Relaxed structures from a DFT study of AlAs (F-43m); in uniaxial strain normal to (111)

They can include metastable forms, forms that only their symmetry keeps from distorting, and reference structures, such as a clean host or a free molecule. Many lattices were held, and may come from another functional.

The crystal (AlAs), relaxed in r2SCAN with its uniaxial tensile strain held at 1.2% and no other strain:
{"group": "R3m", "cell": {"a": 4.013, "c": 9.948}, "sites": [["Al", "3a", 0, 0, 0.9995], ["As", "3a", 0, 0, 0.7505]]}

The crystal (AlAs), relaxed in r2SCAN with its uniaxial tensile strain held at 3% and no other strain:
{"group": "R3m", "cell": {"a": 4.013, "c": 10.125}, "sites": [["Al", "3a", 0, 0, 0.9988], ["As", "3a", 0, 0, 0.7512]]}

The crystal (AlAs), relaxed in r2SCAN with its uniaxial tensile strain held at 6% and no other strain:
{"group": "R3m", "cell": {"a": 4.013, "c": 10.419}, "sites": [["Al", "3a", 0, 0, 0.9981], ["As", "3a", 0, 0, 0.7519]]}

The crystal (AlAs), relaxed in r2SCAN with its uniaxial tensile strain held at 9% and no other strain:
{"group": "R3m", "cell": {"a": 4.013, "c": 10.714}, "sites": [["Al", "3a", 0, 0, 0.9978], ["As", "3a", 0, 0, 0.7522]]}

The crystal (AlAs), relaxed in r2SCAN with its uniaxial tensile strain held at 12% and no other strain:
{"group": "R3m", "cell": {"a": 4.013, "c": 11.009}, "sites": [["Al", "3a", 0, 0, 0.9982], ["As", "3a", 0, 0, 0.7518]]}

The crystal (AlAs), relaxed in r2SCAN with its uniaxial tensile strain held at 15% and no other strain:
{"group": "R3m", "cell": {"a": 4.013, "c": 11.304}, "sites": [["Al", "3a", 0, 0, 0.9992], ["As", "3a", 0, 0, 0.7508]]}

The crystal (AlAs), relaxed in r2SCAN with its uniaxial tensile strain held at 18% and no other strain:
{"group": "R3m", "cell": {"a": 4.013, "c": 11.599}, "sites": [["Al", "3a", 0, 0, 0.0011], ["As", "3a", 0, 0, 0.7489]]}

The crystal (AlAs), relaxed in r2SCAN with its uniaxial tensile strain held at 21% and no other strain:
{"group": "R3m", "cell": {"a": 4.013, "c": 11.894}, "sites": [["Al", "3a", 0, 0, 0.0039], ["As", "3a", 0, 0, 0.7461]]}

The crystal (AlAs), relaxed in r2SCAN with its uniaxial tensile strain held at 16.5% and no other strain:
{"group": "R3m", "cell": {"a": 4.013, "c": 11.452}, "sites": [["Al", "3a", 0, 0, 0.0002], ["As", "3a", 0, 0, 0.7498]]}

The crystal (AlAs), relaxed in PBEsol with its uniaxial tensile strain held at 1.2% and no other strain:
{"group": "R3m", "cell": {"a": 4.013, "c": 9.948}, "sites": [["Al", "3a", 0, 0, 0.9994], ["As", "3a", 0, 0, 0.7506]]}

The crystal (AlAs), relaxed in PBEsol with its uniaxial tensile strain held at 3% and no other strain:
{"group": "R3m", "cell": {"a": 4.013, "c": 10.125}, "sites": [["Al", "3a", 0, 0, 0.9987], ["As", "3a", 0, 0, 0.7513]]}

The crystal (AlAs), relaxed in PBEsol with its uniaxial tensile strain held at 6% and no other strain:
{"group": "R3m", "cell": {"a": 4.013, "c": 10.419}, "sites": [["Al", "3a", 0, 0, 0.9979], ["As", "3a", 0, 0, 0.7521]]}

The crystal (AlAs), relaxed in PBEsol with its uniaxial tensile strain held at 9% and no other strain:
{"group": "R3m", "cell": {"a": 4.013, "c": 10.714}, "sites": [["Al", "3a", 0, 0, 0.9975], ["As", "3a", 0, 0, 0.7525]]}

The crystal (AlAs), relaxed in PBEsol with its uniaxial tensile strain held at 12% and no other strain:
{"group": "R3m", "cell": {"a": 4.013, "c": 11.009}, "sites": [["Al", "3a", 0, 0, 0.9977], ["As", "3a", 0, 0, 0.7523]]}

The crystal (AlAs), relaxed in PBEsol with its uniaxial tensile strain held at 15% and no other strain:
{"group": "R3m", "cell": {"a": 4.013, "c": 11.304}, "sites": [["Al", "3a", 0, 0, 0.9986], ["As", "3a", 0, 0, 0.7514]]}

The crystal (AlAs), relaxed in PBEsol with its uniaxial tensile strain held at 21% and no other strain:
{"group": "R3m", "cell": {"a": 4.013, "c": 11.894}, "sites": [["Al", "3a", 0, 0, 0.0025], ["As", "3a", 0, 0, 0.7475]]}

The crystal (AlAs), relaxed in PBEsol with its uniaxial tensile strain held at 19.5% and no other strain:
{"group": "R3m", "cell": {"a": 4.013, "c": 11.746}, "sites": [["Al", "3a", 0, 0, 0.0012], ["As", "3a", 0, 0, 0.7488]]}

The crystal (AlAs), relaxed in PBEsol with its uniaxial tensile strain held at 18% and no other strain:
{"group": "R3m", "cell": {"a": 4.013, "c": 11.599}, "sites": [["Al", "3a", 0, 0, 0.0002], ["As", "3a", 0, 0, 0.7498]]}

The crystal (AlAs), relaxed in RPBE with its uniaxial tensile strain held at 1.2% and no other strain:
{"group": "R3m", "cell": {"a": 4.079, "c": 10.112}, "sites": [["Al", "3a", 0, 0, 0.0005], ["As", "3a", 0, 0, 0.2495]]}

The crystal (AlAs), relaxed in RPBE with its uniaxial tensile strain held at 3% and no other strain:
{"group": "R3m", "cell": {"a": 4.079, "c": 10.291}, "sites": [["Al", "3a", 0, 0, 0.0011], ["As", "3a", 0, 0, 0.2489]]}

The crystal (AlAs), relaxed in RPBE with its uniaxial tensile strain held at 6% and no other strain:
{"group": "R3m", "cell": {"a": 4.079, "c": 10.591}, "sites": [["Al", "3a", 0, 0, 0.0018], ["As", "3a", 0, 0, 0.2482]]}

The crystal (AlAs), relaxed in RPBE with its uniaxial tensile strain held at 9% and no other strain:
{"group": "R3m", "cell": {"a": 4.079, "c": 10.891}, "sites": [["Al", "3a", 0, 0, 0.0019], ["As", "3a", 0, 0, 0.2481]]}

The crystal (AlAs), relaxed in RPBE with its uniaxial tensile strain held at 12% and no other strain:
{"group": "R3m", "cell": {"a": 4.079, "c": 11.191}, "sites": [["Al", "3a", 0, 0, 0.0014], ["As", "3a", 0, 0, 0.2486]]}

The crystal (AlAs), relaxed in RPBE with its uniaxial tensile strain held at 18% and no other strain:
{"group": "R3m", "cell": {"a": 4.079, "c": 11.79}, "sites": [["Al", "3a", 0, 0, 0.9983], ["As", "3a", 0, 0, 0.2517]]}

The crystal (AlAs), relaxed in RPBE with its uniaxial tensile strain held at 15% and no other strain:
{"group": "R3m", "cell": {"a": 4.079, "c": 11.49}, "sites": [["Al", "3a", 0, 0, 0.0001], ["As", "3a", 0, 0, 0.2499]]}

The crystal (AlAs), relaxed in RPBE with its uniaxial tensile strain held at 21% and no other strain:
{"group": "R3m", "cell": {"a": 4.079, "c": 12.09}, "sites": [["Al", "3a", 0, 0, 0.9955], ["As", "3a", 0, 0, 0.2545]]}
